Calculated properties

r2SCAN+rVV10 run on bare θ-TaN(0001), ending in Ta, Mo atom (in F4Mo; bonded to 4 F, and to Ta of the surface) of reacted MoF6 (split into F4Mo (on Ta) and 2 × F (on Ta)), θ = 1.12 nm⁻² (remark: the surface is metastable, as it has a lower form; other products may be lower) finished: shortest bond length Mo-F = 1.85 Å, longest bond length Mo-F = 2.05 Å, bond length Mo-Ta (to the surface) = 2.63 Å, height above the adsorbate-free surface's top heavy atom = 2.4 Å